We ran r2SCAN on HfRh4Sc2Zn [R-3m, rhombohedral] and found that its electrons per atom (filled shells, Sc 3d) is 1.8, its band centre from the Fermi level (filled shells, Sc 3d) is -2.87 eV, its electrons per atom (filled shells, Hf 5d) is 2.8, its band centre from the Fermi level (filled shells, Hf 5d) is -3.41 eV, its electrons per atom (filled shells, Rh 4d) is 8.4 and its band centre from the Fermi level (filled shells, Rh 4d) is -3.05 eV.
We ran r2SCAN on CoNiB2 [Amm2] and found that its electrons per atom (filled shells, Co 3d) is 7.8, its band centre from the Fermi level (filled shells, Co 3d) is -2.60 eV, its electrons per atom (filled shells, Ni 3d) is 8.7, its band centre from the Fermi level (filled shells, Ni 3d) is -3.10 eV, its electrons per atom (filled shells, B 2p) is 2.7 and its band centre from the Fermi level (filled shells, B 2p) is -5.96 eV.
We ran r2SCAN on F3K3O4Ti [Cmcm, orthorhombic] and found that its electrons per atom (filled shells, F 2p) is 5.6 and its band centre from the valence band top (filled shells, F 2p) is -4.12 eV.
We ran r2SCAN on H6PtRb2 [Fm-3m, cubic] and found that its electrons per atom (filled shells, Rb 4p) is 6.0, its band centre from the valence band top (filled shells, Rb 4p) is -8.87 eV, its electrons per atom (filled shells, Pt 5d) is 8.8, its band centre from the valence band top (filled shells, Pt 5d) is -1.61 eV, its electrons per atom (filled shells, H 1s) is 1.3 and its band centre from the valence band top (filled shells, H 1s) is -1.25 eV.
When CsKMo3O10 [P-1] is calculated with r2SCAN, the electrons per atom (filled shells, O 2p) is 4.7 and the band centre from the valence band top (filled shells, O 2p) is -1.90 eV.
When SrIr4In2Ge4 [I-42m] is calculated with r2SCAN, the electrons per atom (filled shells, Ir 5d) is 8.1, the band centre from the valence band top (filled shells, Ir 5d) is -3.15 eV, the electrons per atom (filled shells, In 5s) is 1.3, the band centre from the valence band top (filled shells, In 5s) is -5.56 eV, the electrons per atom (filled shells, In 5p) is 1.9 and the band centre from the valence band top (filled shells, In 5p) is -3.83 eV.
When C15H16N2O6 [P21] is calculated with r2SCAN+rVV10, the electrons per atom (filled shells, C 2p) is 2.6, the band centre from the valence band top (filled shells, C 2p) is -5.10 eV, the electrons per atom (filled shells, H 1s) is 0.7, the band centre from the valence band top (filled shells, H 1s) is -5.38 eV, the electrons per atom (filled shells, O 2p) is 4.5 and the band centre from the valence band top (filled shells, O 2p) is -3.83 eV.
We ran r2SCAN+U on Co2K6O7 [P2_1/c, monoclinic] and found that its electrons per atom (filled shells, K 3p) is 6.0, its band centre from the valence band top (filled shells, K 3p) is -12.61 eV, its electrons per atom (filled shells, Co 3d) is 6.7, its band centre from the valence band top (filled shells, Co 3d) is -4.84 eV, its electrons per atom (filled shells, O 2p) is 5.1 and its band centre from the valence band top (filled shells, O 2p) is -1.76 eV.
We ran r2SCAN+rVV10 on C21H34O4SSi [P1, triclinic] and found that its electrons per atom (filled shells, H 1s) is 0.7, its band centre from the valence band top (filled shells, H 1s) is -4.78 eV, its electrons per atom (filled shells, Si 3p) is 1.6, its band centre from the valence band top (filled shells, Si 3p) is -3.58 eV, its electrons per atom (filled shells, C 2p) is 3.1 and its band centre from the valence band top (filled shells, C 2p) is -3.93 eV.
We ran r2SCAN on Cr2NPtV [P4/mmm, tetragonal] and found that its electrons per atom (filled shells, V 3d) is 3.7, its band centre from the Fermi level (filled shells, V 3d) is -2.34 eV, its electrons per atom (filled shells, Cr 3d) is 4.8, its band centre from the Fermi level (filled shells, Cr 3d) is -2.49 eV, its electrons per atom (filled shells, Pt 5d) is 8.9 and its band centre from the Fermi level (filled shells, Pt 5d) is -3.89 eV.
We ran r2SCAN on Mn2Sb3Te [Pm, monoclinic] and found that its electrons per atom (filled shells, Mn 3d) is 5.5, its band centre from the Fermi level (filled shells, Mn 3d) is -3.31 eV, its electrons per atom (filled shells, Sb 5s) is 1.8, its band centre from the Fermi level (filled shells, Sb 5s) is -9.31 eV, its electrons per atom (filled shells, Sb 5p) is 3.5 and its band centre from the Fermi level (filled shells, Sb 5p) is -2.84 eV.
We ran r2SCAN+rVV10 on C6H20I4N2O2Pb [P2_1/c, monoclinic] and found that its electrons per atom (filled shells, N 2p) is 3.7, its band centre from the valence band top (filled shells, N 2p) is -8.40 eV, its electrons per atom (filled shells, H 1s) is 0.6, its band centre from the valence band top (filled shells, H 1s) is -6.21 eV, its electrons per atom (filled shells, Pb 6s) is 2.0 and its band centre from the valence band top (filled shells, Pb 6s) is -7.08 eV.
When V2NiPt3 [Pmm2] is calculated with r2SCAN, the electrons per atom (filled shells, V 3d) is 3.8, the band centre from the Fermi level (filled shells, V 3d) is -2.12 eV, the electrons per atom (filled shells, Ni 3d) is 8.8, the band centre from the Fermi level (filled shells, Ni 3d) is -1.72 eV, the electrons per atom (filled shells, Pt 5d) is 8.9 and the band centre from the Fermi level (filled shells, Pt 5d) is -4.07 eV.
We ran r2SCAN on AmBa2O6Sb [R-3, rhombohedral] and found that its electrons per atom (filled shells, Ba 5p) is 5.9, its band centre from the valence band top (filled shells, Ba 5p) is -13.06 eV, its electrons per atom (filled shells, Am 6d) is 1.3, its band centre from the valence band top (filled shells, Am 6d) is -4.50 eV, its electrons per atom (filled shells, Am 5f) is 6.3 and its band centre from the valence band top (filled shells, Am 5f) is -0.84 eV.
We ran r2SCAN on InPt9Y2 [P4/mmm, tetragonal] and found that its electrons per atom (filled shells, In 5p) is 2.0 and its band centre from the Fermi level (filled shells, In 5p) is -4.75 eV.
We ran r2SCAN on La2Pt6Si [C2/m, monoclinic] and found that its electrons per atom (filled shells, Si 3p) is 2.7 and its band centre from the Fermi level (filled shells, Si 3p) is -4.68 eV.
When CoLa2MgZn [P4/mmm, tetragonal] is calculated with r2SCAN, the electrons per atom (filled shells, La 5d) is 2.6, the band centre from the Fermi level (filled shells, La 5d) is -1.87 eV, the electrons per atom (filled shells, La 4f) is 0.2, the band centre from the Fermi level (filled shells, La 4f) is -1.34 eV, the electrons per atom (filled shells, Co 3d) is 8.0 and the band centre from the Fermi level (filled shells, Co 3d) is -1.94 eV.
When Ag3Au4Al2 [C2/m] is calculated with r2SCAN, the electrons per atom (filled shells, Ag 4d) is 9.8, the band centre from the Fermi level (filled shells, Ag 4d) is -5.04 eV, the electrons per atom (filled shells, Au 5d) is 9.7, the band centre from the Fermi level (filled shells, Au 5d) is -5.11 eV, the electrons per atom (filled shells, Al 3p) is 2.5 and the band centre from the Fermi level (filled shells, Al 3p) is -4.27 eV.
We ran r2SCAN+U on MgO7P2V [C2, monoclinic] and found that its electrons per atom (filled shells, V 3d) is 3.4, its band centre from the valence band top (filled shells, V 3d) is -0.68 eV, its electrons per atom (filled shells, P 3p) is 0.9, its band centre from the valence band top (filled shells, P 3p) is -7.98 eV, its electrons per atom (filled shells, O 2p) is 4.9 and its band centre from the valence band top (filled shells, O 2p) is -5.74 eV.
When La2MoN4 [P21/c] is calculated with r2SCAN, the electrons per atom (filled shells, La 5d) is 1.3, the band centre from the valence band top (filled shells, La 5d) is -2.34 eV, the electrons per atom (filled shells, La 4f) is 0.2, the band centre from the valence band top (filled shells, La 4f) is -1.41 eV, the electrons per atom (filled shells, Mo 4d) is 3.8 and the band centre from the valence band top (filled shells, Mo 4d) is -3.53 eV.
We ran r2SCAN on Ga3La3Pd2 [P-62m, hexagonal] and found that its electrons per atom (filled shells, La 5d) is 2.1, its band centre from the Fermi level (filled shells, La 5d) is -2.19 eV, its electrons per atom (filled shells, La 4f) is 0.2, its band centre from the Fermi level (filled shells, La 4f) is -1.68 eV, its electrons per atom (filled shells, Pd 4d) is 9.2 and its band centre from the Fermi level (filled shells, Pd 4d) is -3.42 eV.
We ran r2SCAN on O9P2Sr2Te [P-1, triclinic] and found that its electrons per atom (filled shells, O 2p) is 5.1 and its band centre from the valence band top (filled shells, O 2p) is -2.71 eV.
When Sr3Rh2O7 [I4/mmm] is calculated with r2SCAN, the electrons per atom (filled shells, Rh 4d) is 6.9, the band centre from the Fermi level (filled shells, Rh 4d) is -3.93 eV, the electrons per atom (filled shells, O 2p) is 5.1 and the band centre from the Fermi level (filled shells, O 2p) is -3.40 eV.
When GeRhSm [Pnma, orthorhombic] is calculated with r2SCAN, the electrons per atom (filled shells, Ge 4p) is 2.8 and the band centre from the Fermi level (filled shells, Ge 4p) is -3.03 eV.